DFT results

Crystal	Space group	Case	Functional	Remark	Result
HfMoN2(11-20) surface	P-6m2	4.5-Å-thick slab	BLYP	-	electronic density of states near the Fermi level (within about 0.2 eV) 0.550 states/eV per atom
HfTa2Si6	C222	(001) surface, 6.6 Å film	DFT-LDA	-	electronic density of states near the Fermi level (within about 0.2 eV) 0.879 states/eV per atom
CoCuSn2	P-3m1	-	DFT (PBEsol)	-	electronic density of states near the Fermi level (within about 0.2 eV) 0.639 states/eV per atom; ⟨v_F⟩ 5.438 10⁵ m/s; modulus of rigidity (Hill average) 47.71 GPa; VRH Young's modulus 125.7 GPa; elastic tensor component C11 161.2 GPa; elastic tensor component C12 97.14 GPa
TiPdSi2	Pmc21	(010) surface, 14.3 Å film	r2SCAN meta-GGA	-	electronic density of states near the Fermi level (within about 0.2 eV) 0.531 states/eV per atom
PdAu2	-	(001) film, slab thickness of about 12 Å	DFT-LDA	-	electronic density of states near the Fermi level (within about 0.2 eV) 0.434 states/eV per atom
ZrTaCN(11-20) surface	P3m1	9.4-Å-thick slab	rev-vdW-DF2	-	electronic density of states near the Fermi level (within about 0.2 eV) 0.434 states/eV per atom
HfNiSi2(100) surface	Pmn21	3.8-Å-thick slab	r2SCAN meta-GGA	-	electronic density of states near the Fermi level (within about 0.2 eV) 0.362 states/eV per atom
HfSnSe2Te2	Pm	sheet, 2 ML	PBE+D3(BJ)	-	electronic density of states near the Fermi level (within about 0.2 eV) 0.257 states/eV per atom
yttrium tritelluride	Cmcm	sheet, 2 ML	rev-vdW-DF2	doubtful	electronic density of states near the Fermi level (within about 0.2 eV) 0.242 states/eV per atom
L12 Fe3Pd	Pm-3m	(111) surface, 8.6 Å film	WC	-	electronic density of states near the Fermi level (within about 0.2 eV) 1.220 states/eV per atom; spin polarization around the Fermi energy -77.38 %; maximum spin magnetic moment on a single atom 2.873 Bohr magnetons
tetragonal moly disilicide	-	-	DFT (PBE)	-	electronic density of states near the Fermi level (within about 0.2 eV) 0.086 states/eV per atom
V2FePd(110) surface	P4/mmm	3.8-Å-thick slab	DFT (PBE)	doubtful	electronic density of states near the Fermi level (within about 0.2 eV) 1.278 states/eV per atom
BeNi	Pm-3m	(110) surface, 9.1 Å film	DFT-LDA	-	electronic density of states near the Fermi level (within about 0.2 eV) 0.417 states/eV per atom
AgCuAl	C2/m	(100) surface, 6.6 Å film	DFT-LDA	-	electronic density of states near the Fermi level (within about 0.2 eV) 0.298 states/eV per atom
IrPt4(001) surface	I4/m	5.9-Å-thick slab	DFT-LDA	-	electronic density of states near the Fermi level (within about 0.2 eV) 1.877 states/eV per atom
MnNiP(010) surface	Pnma	5.2-Å-thick slab	DFT (PBE)	-	electronic density of states near the Fermi level (within about 0.2 eV) 0.740 states/eV per atom; spin polarization around the Fermi energy -16.88 %; maximum spin magnetic moment on a single atom 2.786 Bohr magnetons